{"formula": "magnesium lead fluoride MgPbF6", "sg": "R-3, rhombohedral", "xc": "r2SCAN", "length of lattice vector a [Å]": 5.185, "c [Å]": 14.16, "density ρ [g cm⁻³]": 5.220, "average distance from each atom to its closest neighbor [Å]": 1.994, "minimum nearest-neighbour distance [Å]": 1.982, "experiment": "a = 5.25, c = 13.96 Å (LiSbF6 type, 298 K)"}
{"formula": "MnCo5 intermetallic", "sg": "P4/mmm, tetragonal", "xc": "PBEsol", "remark": "doubtful", "length of lattice vector a [Å]": 2.436, "c [Å]": 10.38, "density ρ [g cm⁻³]": 9.425, "average distance from each atom to its closest neighbor [Å]": 2.431, "minimum nearest-neighbour distance [Å]": 2.426}